Simulation summary

Compound, Case, Method, Remark, Result
polar orthorhombic (Pca21) Hf0.5Zr0.5O2 with Gd on 6.25% of the cation sites and compensating vacancies on 1.56% of the O sites, "(111) film at 0% biaxial strain, one quasi-random Hf15Zr15Gd2O63 cell", r2SCAN+rVV10, -, mean qB(Gd) 2.20 e; mean qB(Hf) 2.73 e; mean qB(Zr) 2.69 e; mean qB(O) -1.36 e
tetragonal (P42/nmc) ZrO2 with Gd on 12.5% of the cation sites and compensating vacancies on 3.12% of the O sites, "clamped to the polar phase's (001) plane at 0% biaxial strain, in its own lowest orientation, one quasi-random Zr28Gd4O62 cell", r2SCAN+rVV10, "the tetragonal cell is distorted, and is tetragonal only on average", mean qB(Gd) 2.22 e; mean qB(Zr) 2.69 e; mean qB(O) -1.36 e
polar o-HfO₂ with 12.5% of the cations replaced by Gd and 3.12% of the O sites left vacant as compensation, "(111) film, +2% biaxial strain, one Hf₂₈Gd₄O₆₂ SQS", r2SCAN+rVV10, -, mean qB(Gd) 2.21 e; mean qB(Hf) 2.72 e; mean qB(O) -1.37 e
charge-compensated Gd-doped tetragonal HfO₂ (P42/nmc) with Gd on 6.25% of cation sites and vacancies on 1.56% of O sites, "epitaxially strained to the (111) plane of the polar phase at -2% biaxial strain, in its own lowest-energy orientation, single Hf₃₀Gd₂O₆₃ SQS", r2SCAN+rVV10, "the tetragonal cell is distorted, and is tetragonal only on average", mean qB(Gd) 2.21 e; mean qB(Hf) 2.73 e; mean qB(O) -1.37 e
"tetragonal (P42/nmc) Hf0.5Zr0.5O2 with Gd on 12.5% of the cation sites, Si on 6.25% of the cation sites and compensating vacancies on 3.12% of the O sites", "stress-free, one quasi-random Hf13Zr13Gd4Si2O62 cell", r2SCAN+rVV10, "the tetragonal cell is distorted, and is tetragonal only on average", mean qB(Gd) 2.22 e; mean qB(Hf) 2.73 e; mean qB(Zr) 2.69 e; mean qB(Si) 3.31 e; mean qB(O) -1.39 e
P21/c monoclinic phase of ZrO₂ with Gd dopants on 6.25% of cation sites and Ta co-dopants on 6.25%, "fully relaxed, single Zr₂₈Gd₂Ta₂O₆₄ SQS", r2SCAN+rVV10, -, mean qB(Gd) 2.19 e; mean qB(Zr) 2.68 e; mean qB(Ta) 3.03 e; mean qB(O) -1.34 e
"antipolar orthorhombic (Pbca) ZrO2 with Gd on 12.5% of the cation sites, Ge on 6.25% of the cation sites and compensating vacancies on 3.12% of the O sites", "stress-free, one quasi-random Zr26Gd4Ge2O62 cell", r2SCAN+rVV10, -, mean qB(Gd) 2.22 e; mean qB(Zr) 2.68 e; mean qB(Ge) 2.48 e; mean qB(O) -1.35 e
"polar orthorhombic (Pca21) HfO2 with Gd on 3.12% of the cation sites, Sc on 3.12% of the cation sites and compensating vacancies on 1.56% of the O sites", "stress-free, one quasi-random Hf30GdScO63 cell", r2SCAN+rVV10, -, mean qB(Gd) 2.21 e; mean qB(Hf) 2.73 e; mean qB(Sc) 2.10 e; mean qB(O) -1.37 e
monoclinic (P21/c) ZrO2 with Gd on 6.25% of the cation sites and F on 3.12% of the anion sites, "stress-free, one quasi-random Zr30Gd2O62F2 cell", r2SCAN+rVV10, -, mean qB(Gd) 2.21 e; mean qB(Zr) 2.68 e; mean qB(O) -1.34 e; mean qB(F) -0.80 e
"P21/c-phase ZrO₂ with 6.25% of cation sites Gd, 3.12% of cation sites Si and 1.56% of O sites vacant to compensate charge", "fully relaxed, single Zr₂₉Gd₂SiO₆₃ SQS", r2SCAN+rVV10, -, mean qB(Gd) 2.20 e; mean qB(Zr) 2.68 e; mean qB(Si) 3.30 e; mean qB(O) -1.36 e
"P21/c-phase HfO₂ with 6.25% of cation sites Gd, 3.12% of cation sites Ce and 1.56% of O sites vacant to compensate charge", "fully relaxed, single Hf₂₉Gd₂CeO₆₃ SQS", r2SCAN+rVV10, -, mean qB(Gd) 2.20 e; mean qB(Hf) 2.72 e; mean qB(Ce) 2.38 e; mean qB(O) -1.36 e
antipolar orthorhombic Pbca ZrO₂ with a gadolinium cation fraction of 6.25% and a compensating oxygen-vacancy concentration of 1.56% of O sites, "epitaxially strained to the (111) plane of the polar phase at -2% biaxial strain, in its own lowest-energy orientation, single Zr₃₀Gd₂O₆₃ SQS", r2SCAN+rVV10, -, mean qB(Gd) 2.18 e; mean qB(Zr) 2.68 e; mean qB(O) -1.35 e
charge-compensated Gd-doped tetragonal Hf₀.₅Zr₀.₅O₂ (P42/nmc) with Gd on 12.5% of cation sites and vacancies on 3.12% of O sites, "epitaxially strained to the (001) plane of the polar phase at +2% biaxial strain, in its own lowest-energy orientation, single Hf₁₄Zr₁₄Gd₄O₆₂ SQS", r2SCAN+rVV10, "the tetragonal cell is distorted, and is tetragonal only on average", mean qB(Gd) 2.22 e; mean qB(Hf) 2.72 e; mean qB(Zr) 2.68 e; mean qB(O) -1.36 e
antipolar Pbca Hf₀.₅Zr₀.₅O₂ co-doped with 6.25% Gd and 3.12% Ti on the cation sublattice and charge-compensated by 1.56% vacancies on the O sublattice, "fully relaxed, single Zr₁₅Hf₁₄Gd₂TiO₆₃ SQS", r2SCAN+rVV10, -, mean qB(Gd) 2.21 e; mean qB(Hf) 2.72 e; mean qB(Zr) 2.69 e; mean qB(Ti) 2.35 e; mean qB(O) -1.35 e
"non-polar orthorhombic (Pbcn) HfO2 with Gd on 6.25% of the cation sites, Sc on 6.25% of the cation sites and compensating vacancies on 3.12% of the O sites", "stress-free, one quasi-random Hf28Gd2Sc2O62 cell", r2SCAN+rVV10, -, mean qB(Gd) 2.22 e; mean qB(Hf) 2.73 e; mean qB(Sc) 2.10 e; mean qB(O) -1.37 e